α-cristobalite SiO2(101) with 4.9 single silanols per nm², band of the antisymmetric deformation of CH3 bonded to O (2 modes per cell) at the reacting site after the step O-HfCl3* + MeOH → O-HfCl2(OMe)* + HCl (earlier: HfCl4 binds at O-H and loses Cl as HCl), 1.6 nm² cell by DFT-PBEsol (remark: not checked against measurements; the product may have lower forms; rough, from few k-points) -> total in-plane IR intensity per cell (both components added) 11 km/mol